{"compound": "Bi3NbMoO8Cl4", "space_group": "P21/m", "method": "r²SCAN+rVV10", "density [g/cm³]": 6.20, "energy above competing phases [meV/atom]": 36, "cohesive energy [eV/atom]": 4.72}
{"compound": "ZnScPO8S", "space_group": "I-4m2", "method": "DFT-r2SCAN", "density [g/cm³]": 4.00, "energy above competing phases [meV/atom]": 69, "cohesive energy [eV/atom]": 5.18}